Simulation summary

Q: What does DFT (r2SCAN) give for HfV4O12 (space group R-3, #148)?
A: The incompressibility is 35 GPa.

Q: What does r²SCAN+D4 give for TiMo6S14Cl12 (space group R-3m, #166)?
A: The incompressibility is 24 GPa.

Q: What does r²SCAN+rVV10 give for ordered Ti2Se0.5S0.5 (space group P4mm, #99)?
A: The incompressibility is 68 GPa.

Task: estimate the DFT (r2SCAN) result for Ca3MgSnTe5 (space group R-3m, #166).
Answer: incompressibility 42 GPa

Task: estimate the DFT (r2SCAN) result for HfNi5Pt5ZnAl8 (space group I-4, #82).
Answer: incompressibility 187 GPa

Q: What does DFT (r2SCAN) give for Li3MgNbO5 (space group P-1)?
A: The incompressibility is 115 GPa.

Task: estimate the DFT (r2SCAN) result for TiVInC (space group P63mc).
Answer: incompressibility 141 GPa

Task: estimate the DFT (r2SCAN) result for Li6BaCa3P2N8 (space group P21/c, #14).
Answer: incompressibility 71 GPa

Task: estimate the r²SCAN+rVV10 result for Ba8Ag2SnTe5 (space group I4/mmm).
Answer: incompressibility 28 GPa

Task: estimate the DFT (r2SCAN) result for CaGd2MgAlSi3O11N (space group F222).
Answer: incompressibility 167 GPa

Task: estimate the DFT (r2SCAN) result for triclinic CaGe2O5.
Answer: incompressibility 135 GPa

Task: estimate the DFT (r2SCAN) result for CaNiZn2 (space group Cmcm).
Answer: incompressibility 54 GPa

Q: What does r²SCAN+rVV10 give for NbTeSI2 (space group P-1, #2)?
A: The incompressibility is 23 GPa.

Q: What does DFT (r2SCAN) give for W8Fe2Al (space group P4/nmm, #129)?
A: The incompressibility is 259 GPa.

Task: estimate the DFT (r2SCAN) result for FeNi7N (space group Pmma, #51).
Answer: incompressibility 204 GPa

Task: estimate the r²SCAN+rVV10 result for BaZn3O4 (space group P21/m).
Answer: incompressibility 88 GPa